Calculated properties

With B3LYP, we obtain for dysprosium monoarsenide in Fm-3m an E_form of -1.75 eV per atom. Experiment gives it a formation enthalpy of -78.1 kcal/mol (NaCl structure). Calculations on KInSe2 in C2/c with GGA-PBE yield a cell parameter a of 11.676 Å, a cell parameter along the b axis of 11.675 Å, a c-axis lattice parameter of 15.963 Å and an angle between the a and c axes of 100.59 °.